Relaxed structures from a DFT study of cyclo[CCH2CH2CHCHCH2CH2CH] adsorbed on Ir(111) precovered with 3.7 N per nm²

They can include metastable forms and reference structures, such as a clean host or a free molecule. Learned potentials proposed many of the starting structures, and made any amorphous part.

A slab (Ir150N6), relaxed in rev-vdW-DF2 with the first 100 atoms held:
156
Lattice="13.643 0 0 -6.8215 11.8152 0 0 0 27.5" pbc="T T F"
Ir 1.364 0.788 6
Ir 4.093 0.788 6
Ir 6.821 0.788 6
Ir 9.55 0.788 6
Ir 12.279 0.788 6
Ir 0 3.151 6
Ir 2.729 3.151 6
Ir 5.457 3.151 6
Ir 8.186 3.151 6
Ir 10.914 3.151 6
Ir -1.364 5.514 6
Ir 1.364 5.514 6
Ir 4.093 5.514 6
Ir 6.822 5.514 6
Ir 9.55 5.514 6
Ir -2.729 7.877 6
Ir 0 7.877 6
Ir 2.729 7.877 6
Ir 5.457 7.877 6
Ir 8.186 7.877 6
Ir -4.093 10.24 6
Ir -1.364 10.24 6
Ir 1.364 10.24 6
Ir 4.093 10.24 6
Ir 6.822 10.24 6
Ir 0 0 8.228
Ir 2.729 0 8.228
Ir 5.457 0 8.228
Ir 8.186 0 8.228
Ir 10.914 0 8.228
Ir -1.364 2.363 8.228
Ir 1.364 2.363 8.228
Ir 4.093 2.363 8.228
Ir 6.822 2.363 8.228
Ir 9.55 2.363 8.228
Ir -2.729 4.726 8.228
Ir 0 4.726 8.228
Ir 2.729 4.726 8.228
Ir 5.457 4.726 8.228
Ir 8.186 4.726 8.228
Ir -4.093 7.089 8.228
Ir -1.364 7.089 8.228
Ir 1.364 7.089 8.228
Ir 4.093 7.089 8.228
Ir 6.821 7.089 8.228
Ir -5.457 9.452 8.228
Ir -2.729 9.452 8.228
Ir 0 9.452 8.228
Ir 2.729 9.452 8.228
Ir 5.457 9.452 8.228
Ir 0 1.575 10.456
Ir 2.729 1.575 10.456
Ir 5.457 1.575 10.456
Ir 8.186 1.575 10.456
Ir 10.914 1.575 10.456
Ir -1.364 3.938 10.456
Ir 1.364 3.938 10.456
Ir 4.093 3.938 10.456
Ir 6.822 3.938 10.456
Ir 9.55 3.938 10.456
Ir -2.729 6.301 10.456
Ir 0 6.301 10.456
Ir 2.729 6.301 10.456
Ir 5.457 6.301 10.456
Ir 8.186 6.301 10.456
Ir -4.093 8.665 10.456
Ir -1.364 8.665 10.456
Ir 1.364 8.665 10.456
Ir 4.093 8.665 10.456
Ir 6.821 8.665 10.456
Ir -5.457 11.027 10.456
Ir -2.729 11.027 10.456
Ir 0 11.027 10.456
Ir 2.729 11.027 10.456
Ir 5.457 11.027 10.456
Ir 1.364 0.788 12.684
Ir 4.093 0.788 12.684
Ir 6.821 0.788 12.684
Ir 9.55 0.788 12.684
Ir 12.279 0.788 12.684
Ir 0 3.151 12.684
Ir 2.729 3.151 12.684
Ir 5.457 3.151 12.684
Ir 8.186 3.151 12.684
Ir 10.914 3.151 12.684
Ir -1.364 5.514 12.684
Ir 1.364 5.514 12.684
Ir 4.093 5.514 12.684
Ir 6.822 5.514 12.684
Ir 9.55 5.514 12.684
Ir -2.729 7.877 12.684
Ir 0 7.877 12.684
Ir 2.729 7.877 12.684
Ir 5.457 7.877 12.684
Ir 8.186 7.877 12.684
Ir -4.093 10.24 12.684
Ir -1.364 10.24 12.684
Ir 1.364 10.24 12.684
Ir 4.093 10.24 12.684
Ir 6.822 10.24 12.684
Ir -2.729 4.729 14.845
Ir -5.457 9.452 14.846
Ir -0.003 9.452 14.845
Ir 0.01 -0.001 14.916
Ir 5.47 -0.001 14.903
Ir 10.915 0 14.87
Ir -1.363 2.371 14.916
Ir 1.362 2.362 14.851
Ir 4.092 2.366 14.908
Ir 6.824 2.362 14.852
Ir 9.548 2.373 14.915
Ir -0.005 4.717 14.902
Ir 2.731 4.725 14.909
Ir 5.454 4.726 14.908
Ir 8.193 4.716 14.903
Ir -1.361 7.087 14.914
Ir 1.37 7.098 14.902
Ir 4.092 7.091 14.851
Ir 6.817 7.1 14.904
Ir 9.547 7.087 14.919
Ir 2.723 9.447 14.916
Ir 5.463 9.444 14.916
Ir -2.728 9.456 14.919
Ir -4.104 11.814 14.904
Ir 1.355 11.813 14.915
Ir 10.913 1.531 17.08
Ir -1.349 3.926 17.143
Ir 4.094 3.938 17.054
Ir 9.537 3.927 17.144
Ir 0.044 6.276 17.073
Ir 8.143 6.278 17.073
Ir 1.383 8.658 17.143
Ir 6.804 8.662 17.143
Ir -5.464 11.044 17.143
Ir 0.003 11.044 17.144
Ir -2.73 11.076 17.073
Ir 2.766 11.051 17.08
Ir 5.416 11.051 17.081
Ir -0.051 1.549 17.152
Ir 2.773 1.54 17.164
Ir 5.415 1.543 17.155
Ir 8.239 1.545 17.159
Ir 1.351 3.99 17.16
Ir 6.828 3.991 17.155
Ir 2.677 6.287 17.16
Ir 5.51 6.28 17.164
Ir -2.729 6.362 17.164
Ir -4.038 8.633 17.162
Ir -1.417 8.635 17.164
Ir 4.09 8.722 17.152
N 1.374 2.363 18.244
N 6.82 2.364 18.242
N 4.097 7.081 18.244
N -2.726 4.736 18.257
N -5.442 9.443 18.255
N -0.007 9.444 18.257

A slab (Ir150N6), relaxed in rev-vdW-DF2 with the first 100 atoms held:
156
Lattice="13.643 0 0 -6.8215 11.8152 0 0 0 27.5" pbc="T T F"
Ir 1.364 0.788 6
Ir 4.093 0.788 6
Ir 6.821 0.788 6
Ir 9.55 0.788 6
Ir 12.279 0.788 6
Ir 0 3.151 6
Ir 2.729 3.151 6
Ir 5.457 3.151 6
Ir 8.186 3.151 6
Ir 10.914 3.151 6
Ir -1.364 5.514 6
Ir 1.364 5.514 6
Ir 4.093 5.514 6
Ir 6.822 5.514 6
Ir 9.55 5.514 6
Ir -2.729 7.877 6
Ir 0 7.877 6
Ir 2.729 7.877 6
Ir 5.457 7.877 6
Ir 8.186 7.877 6
Ir -4.093 10.24 6
Ir -1.364 10.24 6
Ir 1.364 10.24 6
Ir 4.093 10.24 6
Ir 6.822 10.24 6
Ir 0 0 8.228
Ir 2.729 0 8.228
Ir 5.457 0 8.228
Ir 8.186 0 8.228
Ir 10.914 0 8.228
Ir -1.364 2.363 8.228
Ir 1.364 2.363 8.228
Ir 4.093 2.363 8.228
Ir 6.822 2.363 8.228
Ir 9.55 2.363 8.228
Ir -2.729 4.726 8.228
Ir 0 4.726 8.228
Ir 2.729 4.726 8.228
Ir 5.457 4.726 8.228
Ir 8.186 4.726 8.228
Ir -4.093 7.089 8.228
Ir -1.364 7.089 8.228
Ir 1.364 7.089 8.228
Ir 4.093 7.089 8.228
Ir 6.821 7.089 8.228
Ir -5.457 9.452 8.228
Ir -2.729 9.452 8.228
Ir 0 9.452 8.228
Ir 2.729 9.452 8.228
Ir 5.457 9.452 8.228
Ir 0 1.575 10.456
Ir 2.729 1.575 10.456
Ir 5.457 1.575 10.456
Ir 8.186 1.575 10.456
Ir 10.914 1.575 10.456
Ir -1.364 3.938 10.456
Ir 1.364 3.938 10.456
Ir 4.093 3.938 10.456
Ir 6.822 3.938 10.456
Ir 9.55 3.938 10.456
Ir -2.729 6.301 10.456
Ir 0 6.301 10.456
Ir 2.729 6.301 10.456
Ir 5.457 6.301 10.456
Ir 8.186 6.301 10.456
Ir -4.093 8.665 10.456
Ir -1.364 8.665 10.456
Ir 1.364 8.665 10.456
Ir 4.093 8.665 10.456
Ir 6.821 8.665 10.456
Ir -5.457 11.027 10.456
Ir -2.729 11.027 10.456
Ir 0 11.027 10.456
Ir 2.729 11.027 10.456
Ir 5.457 11.027 10.456
Ir 1.364 0.788 12.684
Ir 4.093 0.788 12.684
Ir 6.821 0.788 12.684
Ir 9.55 0.788 12.684
Ir 12.279 0.788 12.684
Ir 0 3.151 12.684
Ir 2.729 3.151 12.684
Ir 5.457 3.151 12.684
Ir 8.186 3.151 12.684
Ir 10.914 3.151 12.684
Ir -1.364 5.514 12.684
Ir 1.364 5.514 12.684
Ir 4.093 5.514 12.684
Ir 6.822 5.514 12.684
Ir 9.55 5.514 12.684
Ir -2.729 7.877 12.684
Ir 0 7.877 12.684
Ir 2.729 7.877 12.684
Ir 5.457 7.877 12.684
Ir 8.186 7.877 12.684
Ir -4.093 10.24 12.684
Ir -1.364 10.24 12.684
Ir 1.364 10.24 12.684
Ir 4.093 10.24 12.684
Ir 6.822 10.24 12.684
Ir 0.003 4.727 14.848
Ir 4.088 7.093 14.839
Ir -0.001 9.453 14.847
Ir 4.094 11.812 14.848
Ir -0.001 0.002 14.907
Ir 2.728 0 14.85
Ir -1.366 2.364 14.908
Ir 1.362 2.362 14.908
Ir 4.091 2.352 14.888
Ir 6.83 2.373 14.884
Ir 9.55 2.361 14.917
Ir -2.728 4.728 14.916
Ir 2.729 4.733 14.914
Ir 5.457 4.734 14.917
Ir 8.183 4.728 14.853
Ir -1.348 7.086 14.906
Ir 1.363 7.089 14.926
Ir 6.815 7.085 14.917
Ir 9.546 7.078 14.884
Ir 5.452 9.448 14.914
Ir -5.449 9.459 14.887
Ir -2.726 9.462 14.913
Ir 2.729 9.454 14.926
Ir -1.372 11.808 14.913
Ir 1.375 11.803 14.907
Ir 0.003 1.574 17.055
Ir 5.503 1.6 17.078
Ir 8.147 1.559 17.066
Ir 4.094 3.886 17.084
Ir -2.734 6.344 17.066
Ir -0.003 6.304 17.14
Ir 2.706 6.297 17.147
Ir 5.483 6.286 17.144
Ir -4.092 8.612 17.078
Ir 1.361 8.666 17.148
Ir 4.086 8.686 17.147
Ir 6.869 8.691 17.085
Ir -2.717 11.021 17.137
Ir 2.725 11.028 17.141
Ir 2.728 1.637 17.156
Ir 10.909 1.638 17.16
Ir -1.421 3.911 17.16
Ir 1.422 3.914 17.161
Ir 6.766 3.921 17.158
Ir 9.589 3.916 17.157
Ir 8.173 6.358 17.158
Ir -1.431 8.639 17.16
Ir -5.511 10.998 17.156
Ir 5.508 10.989 17.16
Ir -0.011 11.098 17.16
N 2.715 0.008 18.235
N 8.181 4.729 18.243
N -0.031 9.47 18.25
N 10.934 0.014 18.255
N -0.003 4.701 18.257
N 4.107 7.08 18.257

A slab (Ir150N6), relaxed in rev-vdW-DF2 with the first 100 atoms held:
156
Lattice="13.643 0 0 -6.8215 11.8152 0 0 0 27.5" pbc="T T F"
Ir 1.364 0.788 6
Ir 4.093 0.788 6
Ir 6.821 0.788 6
Ir 9.55 0.788 6
Ir 12.279 0.788 6
Ir 0 3.151 6
Ir 2.729 3.151 6
Ir 5.457 3.151 6
Ir 8.186 3.151 6
Ir 10.914 3.151 6
Ir -1.364 5.514 6
Ir 1.364 5.514 6
Ir 4.093 5.514 6
Ir 6.822 5.514 6
Ir 9.55 5.514 6
Ir -2.729 7.877 6
Ir 0 7.877 6
Ir 2.729 7.877 6
Ir 5.457 7.877 6
Ir 8.186 7.877 6
Ir -4.093 10.24 6
Ir -1.364 10.24 6
Ir 1.364 10.24 6
Ir 4.093 10.24 6
Ir 6.822 10.24 6
Ir 0 0 8.228
Ir 2.729 0 8.228
Ir 5.457 0 8.228
Ir 8.186 0 8.228
Ir 10.914 0 8.228
Ir -1.364 2.363 8.228
Ir 1.364 2.363 8.228
Ir 4.093 2.363 8.228
Ir 6.822 2.363 8.228
Ir 9.55 2.363 8.228
Ir -2.729 4.726 8.228
Ir 0 4.726 8.228
Ir 2.729 4.726 8.228
Ir 5.457 4.726 8.228
Ir 8.186 4.726 8.228
Ir -4.093 7.089 8.228
Ir -1.364 7.089 8.228
Ir 1.364 7.089 8.228
Ir 4.093 7.089 8.228
Ir 6.821 7.089 8.228
Ir -5.457 9.452 8.228
Ir -2.729 9.452 8.228
Ir 0 9.452 8.228
Ir 2.729 9.452 8.228
Ir 5.457 9.452 8.228
Ir 0 1.575 10.456
Ir 2.729 1.575 10.456
Ir 5.457 1.575 10.456
Ir 8.186 1.575 10.456
Ir 10.914 1.575 10.456
Ir -1.364 3.938 10.456
Ir 1.364 3.938 10.456
Ir 4.093 3.938 10.456
Ir 6.822 3.938 10.456
Ir 9.55 3.938 10.456
Ir -2.729 6.301 10.456
Ir 0 6.301 10.456
Ir 2.729 6.301 10.456
Ir 5.457 6.301 10.456
Ir 8.186 6.301 10.456
Ir -4.093 8.665 10.456
Ir -1.364 8.665 10.456
Ir 1.364 8.665 10.456
Ir 4.093 8.665 10.456
Ir 6.821 8.665 10.456
Ir -5.457 11.027 10.456
Ir -2.729 11.027 10.456
Ir 0 11.027 10.456
Ir 2.729 11.027 10.456
Ir 5.457 11.027 10.456
Ir 1.364 0.788 12.684
Ir 4.093 0.788 12.684
Ir 6.821 0.788 12.684
Ir 9.55 0.788 12.684
Ir 12.279 0.788 12.684
Ir 0 3.151 12.684
Ir 2.729 3.151 12.684
Ir 5.457 3.151 12.684
Ir 8.186 3.151 12.684
Ir 10.914 3.151 12.684
Ir -1.364 5.514 12.684
Ir 1.364 5.514 12.684
Ir 4.093 5.514 12.684
Ir 6.822 5.514 12.684
Ir 9.55 5.514 12.684
Ir -2.729 7.877 12.684
Ir 0 7.877 12.684
Ir 2.729 7.877 12.684
Ir 5.457 7.877 12.684
Ir 8.186 7.877 12.684
Ir -4.093 10.24 12.684
Ir -1.364 10.24 12.684
Ir 1.364 10.24 12.684
Ir 4.093 10.24 12.684
Ir 6.822 10.24 12.684
Ir 8.19 -0.001 14.844
Ir 12.278 2.36 14.849
Ir 5.454 4.729 14.848
Ir 1.363 7.093 14.844
Ir 5.454 9.45 14.842
Ir -2.727 9.453 14.848
Ir 10.916 0.001 14.928
Ir 1.354 2.364 14.89
Ir 4.099 2.372 14.891
Ir 6.816 2.362 14.92
Ir 9.556 2.355 14.914
Ir 0.006 4.721 14.919
Ir 2.73 4.736 14.905
Ir 8.172 4.731 14.894
Ir 10.918 4.712 14.893
Ir -4.083 7.099 14.892
Ir -1.361 7.095 14.915
Ir 4.094 7.09 14.925
Ir 6.814 7.087 14.913
Ir -5.457 9.459 14.92
Ir 0.002 9.452 14.927
Ir 2.729 9.451 14.931
Ir -4.088 11.807 14.891
Ir -1.355 11.807 14.905
Ir 6.809 11.813 14.905
Ir 2.726 1.574 17.083
Ir 5.42 1.562 17.064
Ir 10.914 1.578 17.142
Ir 1.397 3.912 17.065
Ir 9.502 3.966 17.078
Ir -2.727 6.245 17.077
Ir 5.453 6.3 17.141
Ir 8.232 6.331 17.08
Ir -1.363 8.663 17.144
Ir 1.356 8.674 17.149
Ir 4.088 8.658 17.146
Ir -0.018 11.026 17.147
Ir -5.451 11.068 17.063
Ir 0.063 1.54 17.163
Ir 8.195 1.648 17.161
Ir 4.029 3.91 17.157
Ir 6.877 3.909 17.162
Ir -1.37 3.997 17.162
Ir -0.073 6.277 17.165
Ir 2.739 6.29 17.151
Ir -4.144 8.635 17.159
Ir 6.881 8.617 17.167
Ir 2.74 11.028 17.151
Ir 5.457 11.043 17.15
Ir -2.729 11.098 17.157
N -1.328 2.379 18.247
N 5.46 4.684 18.246
N -2.757 9.471 18.245
N 8.179 0.027 18.264
N 1.345 7.066 18.264
N 5.492 9.443 18.264

A slab (Ir150N6), relaxed in rev-vdW-DF2 with the first 100 atoms held:
156
Lattice="13.643 0 0 -6.8215 11.8152 0 0 0 27.5" pbc="T T F"
Ir 1.364 0.788 6
Ir 4.093 0.788 6
Ir 6.821 0.788 6
Ir 9.55 0.788 6
Ir 12.279 0.788 6
Ir 0 3.151 6
Ir 2.729 3.151 6
Ir 5.457 3.151 6
Ir 8.186 3.151 6
Ir 10.914 3.151 6
Ir -1.364 5.514 6
Ir 1.364 5.514 6
Ir 4.093 5.514 6
Ir 6.822 5.514 6
Ir 9.55 5.514 6
Ir -2.729 7.877 6
Ir 0 7.877 6
Ir 2.729 7.877 6
Ir 5.457 7.877 6
Ir 8.186 7.877 6
Ir -4.093 10.24 6
Ir -1.364 10.24 6
Ir 1.364 10.24 6
Ir 4.093 10.24 6
Ir 6.822 10.24 6
Ir 0 0 8.228
Ir 2.729 0 8.228
Ir 5.457 0 8.228
Ir 8.186 0 8.228
Ir 10.914 0 8.228
Ir -1.364 2.363 8.228
Ir 1.364 2.363 8.228
Ir 4.093 2.363 8.228
Ir 6.822 2.363 8.228
Ir 9.55 2.363 8.228
Ir -2.729 4.726 8.228
Ir 0 4.726 8.228
Ir 2.729 4.726 8.228
Ir 5.457 4.726 8.228
Ir 8.186 4.726 8.228
Ir -4.093 7.089 8.228
Ir -1.364 7.089 8.228
Ir 1.364 7.089 8.228
Ir 4.093 7.089 8.228
Ir 6.821 7.089 8.228
Ir -5.457 9.452 8.228
Ir -2.729 9.452 8.228
Ir 0 9.452 8.228
Ir 2.729 9.452 8.228
Ir 5.457 9.452 8.228
Ir 0 1.575 10.456
Ir 2.729 1.575 10.456
Ir 5.457 1.575 10.456
Ir 8.186 1.575 10.456
Ir 10.914 1.575 10.456
Ir -1.364 3.938 10.456
Ir 1.364 3.938 10.456
Ir 4.093 3.938 10.456
Ir 6.822 3.938 10.456
Ir 9.55 3.938 10.456
Ir -2.729 6.301 10.456
Ir 0 6.301 10.456
Ir 2.729 6.301 10.456
Ir 5.457 6.301 10.456
Ir 8.186 6.301 10.456
Ir -4.093 8.665 10.456
Ir -1.364 8.665 10.456
Ir 1.364 8.665 10.456
Ir 4.093 8.665 10.456
Ir 6.821 8.665 10.456
Ir -5.457 11.027 10.456
Ir -2.729 11.027 10.456
Ir 0 11.027 10.456
Ir 2.729 11.027 10.456
Ir 5.457 11.027 10.456
Ir 1.364 0.788 12.684
Ir 4.093 0.788 12.684
Ir 6.821 0.788 12.684
Ir 9.55 0.788 12.684
Ir 12.279 0.788 12.684
Ir 0 3.151 12.684
Ir 2.729 3.151 12.684
Ir 5.457 3.151 12.684
Ir 8.186 3.151 12.684
Ir 10.914 3.151 12.684
Ir -1.364 5.514 12.684
Ir 1.364 5.514 12.684
Ir 4.093 5.514 12.684
Ir 6.822 5.514 12.684
Ir 9.55 5.514 12.684
Ir -2.729 7.877 12.684
Ir 0 7.877 12.684
Ir 2.729 7.877 12.684
Ir 5.457 7.877 12.684
Ir 8.186 7.877 12.684
Ir -4.093 10.24 12.684
Ir -1.364 10.24 12.684
Ir 1.364 10.24 12.684
Ir 4.093 10.24 12.684
Ir 6.822 10.24 12.684
Ir 0.002 0.002 14.85
Ir 4.088 2.366 14.844
Ir -0.002 4.726 14.844
Ir -4.091 7.091 14.849
Ir 4.088 7.089 14.847
Ir -0.001 9.45 14.844
Ir 2.724 0.011 14.904
Ir 10.927 0.002 14.893
Ir -1.352 2.361 14.918
Ir 1.361 2.362 14.928
Ir 6.808 2.366 14.902
Ir 9.545 2.361 14.877
Ir -2.727 4.736 14.917
Ir 2.729 4.729 14.929
Ir 5.448 4.723 14.914
Ir 8.193 4.737 14.892
Ir -1.364 7.088 14.927
Ir 1.366 7.087 14.929
Ir 6.82 7.093 14.911
Ir -2.723 9.444 14.903
Ir 2.723 9.448 14.916
Ir 5.458 9.452 14.912
Ir 8.182 9.452 14.908
Ir -1.371 11.814 14.923
Ir 1.359 11.803 14.899
Ir -0.009 1.582 17.141
Ir 8.176 1.573 17.088
Ir 10.862 1.599 17.072
Ir 9.545 3.886 17.071
Ir 4.092 3.95 17.146
Ir 6.867 3.963 17.079
Ir -2.727 6.294 17.144
Ir 2.727 6.305 17.146
Ir -1.375 8.66 17.147
Ir 6.818 8.664 17.056
Ir -2.762 11.011 17.073
Ir 2.771 11.059 17.077
Ir 2.714 1.576 17.15
Ir 5.53 1.552 17.164
Ir -1.444 3.899 17.168
Ir 1.368 3.931 17.156
Ir -0.011 6.311 17.152
Ir 5.512 6.257 17.167
Ir 8.13 6.267 17.16
Ir -4.088 8.726 17.157
Ir 1.376 8.664 17.15
Ir 4.076 8.736 17.165
Ir -5.401 11.003 17.164
Ir 5.394 11.007 17.164
Ir 0.012 11.102 17.163
N 9.523 7.098 18.249
N 6.816 11.786 18.25
N 4.127 2.345 18.259
N -0.031 4.706 18.267
N 4.126 7.107 18.256
N 0.001 9.486 18.262

A slab (C8H11Ir150N6), relaxed in rev-vdW-DF2 with the first 100 atoms held:
175
Lattice="13.643 0 0 -6.8215 11.8152 0 0 0 27.5" pbc="T T F"
Ir 1.364 0.788 6
Ir 4.093 0.788 6
Ir 6.821 0.788 6
Ir 9.55 0.788 6
Ir 12.279 0.788 6
Ir 0 3.151 6
Ir 2.729 3.151 6
Ir 5.457 3.151 6
Ir 8.186 3.151 6
Ir 10.914 3.151 6
Ir -1.364 5.514 6
Ir 1.364 5.514 6
Ir 4.093 5.514 6
Ir 6.822 5.514 6
Ir 9.55 5.514 6
Ir -2.729 7.877 6
Ir 0 7.877 6
Ir 2.729 7.877 6
Ir 5.457 7.877 6
Ir 8.186 7.877 6
Ir -4.093 10.24 6
Ir -1.364 10.24 6
Ir 1.364 10.24 6
Ir 4.093 10.24 6
Ir 6.822 10.24 6
Ir 0 0 8.228
Ir 2.729 0 8.228
Ir 5.457 0 8.228
Ir 8.186 0 8.228
Ir 10.914 0 8.228
Ir -1.364 2.363 8.228
Ir 1.364 2.363 8.228
Ir 4.093 2.363 8.228
Ir 6.822 2.363 8.228
Ir 9.55 2.363 8.228
Ir -2.729 4.726 8.228
Ir 0 4.726 8.228
Ir 2.729 4.726 8.228
Ir 5.457 4.726 8.228
Ir 8.186 4.726 8.228
Ir -4.093 7.089 8.228
Ir -1.364 7.089 8.228
Ir 1.364 7.089 8.228
Ir 4.093 7.089 8.228
Ir 6.821 7.089 8.228
Ir -5.457 9.452 8.228
Ir -2.729 9.452 8.228
Ir 0 9.452 8.228
Ir 2.729 9.452 8.228
Ir 5.457 9.452 8.228
Ir 0 1.575 10.456
Ir 2.729 1.575 10.456
Ir 5.457 1.575 10.456
Ir 8.186 1.575 10.456
Ir 10.914 1.575 10.456
Ir -1.364 3.938 10.456
Ir 1.364 3.938 10.456
Ir 4.093 3.938 10.456
Ir 6.822 3.938 10.456
Ir 9.55 3.938 10.456
Ir -2.729 6.301 10.456
Ir 0 6.301 10.456
Ir 2.729 6.301 10.456
Ir 5.457 6.301 10.456
Ir 8.186 6.301 10.456
Ir -4.093 8.665 10.456
Ir -1.364 8.665 10.456
Ir 1.364 8.665 10.456
Ir 4.093 8.665 10.456
Ir 6.821 8.665 10.456
Ir -5.457 11.027 10.456
Ir -2.729 11.027 10.456
Ir 0 11.027 10.456
Ir 2.729 11.027 10.456
Ir 5.457 11.027 10.456
Ir 1.364 0.788 12.684
Ir 4.093 0.788 12.684
Ir 6.821 0.788 12.684
Ir 9.55 0.788 12.684
Ir 12.279 0.788 12.684
Ir 0 3.151 12.684
Ir 2.729 3.151 12.684
Ir 5.457 3.151 12.684
Ir 8.186 3.151 12.684
Ir 10.914 3.151 12.684
Ir -1.364 5.514 12.684
Ir 1.364 5.514 12.684
Ir 4.093 5.514 12.684
Ir 6.822 5.514 12.684
Ir 9.55 5.514 12.684
Ir -2.729 7.877 12.684
Ir 0 7.877 12.684
Ir 2.729 7.877 12.684
Ir 5.457 7.877 12.684
Ir 8.186 7.877 12.684
Ir -4.093 10.24 12.684
Ir -1.364 10.24 12.684
Ir 1.364 10.24 12.684
Ir 4.093 10.24 12.684
Ir 6.822 10.24 12.684
Ir 6.816 2.363 14.846
Ir 2.728 4.72 14.838
Ir 10.907 4.726 14.838
Ir 6.82 7.096 14.841
Ir -2.741 9.456 14.843
Ir 2.737 9.454 14.843
Ir 0.009 0.005 14.916
Ir 5.457 0 14.909
Ir 8.187 0 14.907
Ir 1.372 2.354 14.905
Ir 4.081 2.364 14.924
Ir 9.555 2.364 14.911
Ir 12.269 2.37 14.898
Ir -0.004 4.732 14.908
Ir 5.455 4.716 14.93
Ir 8.183 4.721 14.925
Ir -4.096 7.1 14.927
Ir -1.38 7.09 14.896
Ir 1.376 7.089 14.898
Ir 4.098 7.089 14.92
Ir -5.446 9.472 14.926
Ir 0 9.457 14.904
Ir 5.46 9.468 14.92
Ir -4.109 11.806 14.91
Ir 4.11 11.797 14.909
Ir 10.908 1.529 17.071
Ir -0.033 1.626 17.131
Ir -1.317 3.913 17.146
Ir 1.314 3.93 17.117
Ir 4.091 3.912 17.145
Ir 6.818 3.925 17.14
Ir 9.547 3.928 17.149
Ir -2.736 6.313 17.147
Ir -0.001 6.341 17.063
Ir 2.733 6.313 17.141
Ir 5.433 6.284 17.144
Ir 8.209 6.28 17.144
Ir -4.094 8.666 17.138
Ir 4.098 8.655 17.124
Ir 6.826 8.703 17.103
Ir -2.71 11.046 17.142
Ir 0.005 11.027 17.053
Ir 2.73 1.472 17.167
Ir 5.386 1.544 17.16
Ir 8.252 1.544 17.161
Ir -1.305 8.617 17.156
Ir 1.322 8.63 17.151
Ir 5.511 11.039 17.202
Ir 2.731 11.086 17.15
Ir -5.508 11.05 17.493
N 6.826 7.086 18.241
N 6.82 2.315 18.253
N -2.696 4.711 18.273
N 2.706 4.71 18.259
N -2.688 9.446 18.264
N 2.719 9.469 18.25
C 1.801 0.825 18.89
C 0.628 1.713 19.14
H 1.021 2.734 19.318
C 5.925 10.879 19.339
H 7.366 9.321 19.395
C 7.364 10.421 19.418
H 5.245 10.037 19.558
H 11.331 0.616 19.743
H -3.39 11.605 19.862
C 2.439 0.193 20.103
C 12.302 0.273 20.142
C -0.381 1.463 20.252
H -0.976 2.385 20.355
C -5.327 10.865 20.546
H -4.717 9.997 20.836
H 2.57 0.954 20.893
H 0.203 1.387 21.19
H 5.254 11.736 21.168
H -5.916 11.149 21.433
